Computed values

PBE gives cesium manganese iodide (space group P6₃/mmc, hexagonal) (-2.4% biaxial strain in the (0001) plane) a computed E_gap of 1.81 eV.
PBE predicts that Cd₃S₂Se₂Sn (space group P3m1, trigonal) has a computed min. direct gap of 0.854 eV.
PBE gives Sc6BiSb (space group P-6m2) an atomic volume of 23.1 Å3/atom.
LDA (VWN) gives GeSiV (space group Fdd2, orthorhombic) a DOS near EF (about ±0.2 eV) of 0.597 states/eV per atom.